{"compound": "Y2Ir3Rh", "space_group": "R-3m", "system": "substitutional Au on the Rh site (Au_{Rh}), 1 in 4", "method": "r²SCAN", "substitution energy [eV]": 0.5}
{"compound": "VMo2NbSe8", "space_group": "P-6m2", "system": "substitutional Cl on the Se site (Cl_{Se}) (site 4 of 4), 1 in 24", "method": "r²SCAN", "remark": "doubtful: it includes the strain energy of another functional's geometry", "substitution energy [eV]": -1.1}
{"compound": "WPd4", "space_group": "R-3m", "system": "neutral H in an interstitial position (H_{i}), 35-atom cell", "method": "r²SCAN", "density of states within about 0.4 eV of the Fermi level [states/eV per atom]": 0.993}
{"compound": "U3PdPt2In3", "space_group": "P-6", "method": "PBEsol", "calculated band gap [eV]": 0.0}
{"compound": "Y2SiS", "space_group": "I4_1/amd", "system": "(100) surface plane, 11.2 Å film", "method": "MS-PBEl", "work function [eV]": 3.6}
{"compound": "CaPd2Ga3", "space_group": "P6/mmm", "system": "neutral Pd vacancy (V_{Pd}), 36-atom cell, from the pure elements", "method": "r²SCAN+D3(BJ)-ATM", "defect formation energy [eV]": 1.6}
{"compound": "Ca6Pt5Ag", "system": "(010)-oriented slab, about 7 Å thick ({110} on the underlying cubic axes)", "method": "HSE06", "remark": "doubtful", "work function [eV]": 3.0}
{"compound": "CuAlTe2", "space_group": "I-42d", "system": "Cr substituting for Cu, 1 in 8", "method": "SevenNet-0 (machine-learned potential)", "substitution energy [eV]": 1.0}
{"compound": "Ba2AuP", "space_group": "Fm-3m", "system": "(110) surface plane, 8.3 Å film", "method": "MS1", "ionization energy [eV]": 2.9}
{"compound": "Ir2HgO6", "space_group": "P-31m", "method": "v2-sregTM", "density of states within about 0.4 eV of the Fermi level [states/eV per atom]": 0.669, "spin polarisation near the Fermi level [%]": -0.81, "largest spin moment on one atom [μB]": 0.440}
{"compound": "Y6GaSn2", "space_group": "P-62m", "system": "(10-10) surface plane, 14.2 Å film", "method": "r²SCAN+SOC", "density of states within about 0.2 eV of the Fermi level [states/eV per atom]": 1.266}
{"compound": "B2 ScCo", "system": "(110) surface plane, 6.5 Å film", "method": "HSE03", "remark": "doubtful", "net moment [μB/atom]": 0.4}
{"compound": "Ba3La4O9", "space_group": "R3", "method": "PBEsol", "volume [Å³/atom]": 19}
{"compound": "NaNi2In2", "space_group": "P-1", "method": "PET-OMat-S (machine-learned potential)", "shear modulus (Hill average) [GPa]": 18.07, "Young's modulus (Hill average) [GPa]": 48.47, "Poisson's ratio (Hill average)": 0.341, "longitudinal speed of sound in a polycrystal [km/s]": 3.524, "transverse speed of sound in a polycrystal [km/s]": 1.729, "elastic Debye temperature [K]": 211.8}
{"compound": "Ta3W2Fe", "space_group": "P4/mmm", "system": "substitutional Cu on the Fe site (Cu_{Fe}), 1 in 4", "method": "PBEsol", "density of states within about 0.4 eV of the Fermi level [states/eV per atom]": 0.717, "spin polarisation near the Fermi level [%]": 8.26, "net spin moment of the cell [μB]": 1.261, "largest spin moment on one atom [μB]": 0.822}
{"compound": "Sr2Pt3Sn", "space_group": "R-3m", "system": "neutral H in an interstitial position (H_{i}), 24-atom cell", "method": "SCAN", "density of states within about 0.4 eV of the Fermi level [states/eV per atom]": 0.414}
{"compound": "SrCaO2", "space_group": "I4_1/amd", "method": "PBEsol", "static permittivity": 23}
{"compound": "Cs2AgAuCl2Br4", "space_group": "I4/mmm", "system": "(100) surface plane, 15.1 Å film", "method": "PBEsol", "electron affinity [eV]": 5.2}
{"compound": "FeIr2Pt", "space_group": "I-4m2", "system": "(100) surface plane, 5.7 Å film", "method": "HISS", "remark": "doubtful: it includes the strain energy of another functional's geometry", "surface energy [J/m2]": 2.7}
{"compound": "Y2S2Se", "space_group": "Immm", "method": "SevenNet-l3i5 (machine-learned potential)", "volume [Å³/atom]": 28}
{"compound": "Cs3H2Br", "space_group": "P-3m1", "system": "substitutional Ba on the Cs site (Ba_{Cs}) (next to 6 H), 1 in 12", "method": "HSE06", "remark": "doubtful: the k-mesh, or the interpolation on it, may be too coarse", "calculated widest gap near the Fermi level [eV]": 3.166}
{"compound": "RhCo3Pt", "space_group": "R3m", "method": "r²SCAN+rVV10", "calculated band gap [eV]": 0.0}
{"compound": "Nb8Ru", "system": "(101) film, about 9 Å thick ({310} on the underlying cubic axes)", "method": "PBEsol", "work function [eV]": 3.8}
{"compound": "ZrGeO4", "space_group": "P21/c", "system": "(010) surface, 9.3 Å film", "method": "WC", "remark": "doubtful: it includes the strain energy of another functional's geometry", "surface energy [J/m2]": 1.1}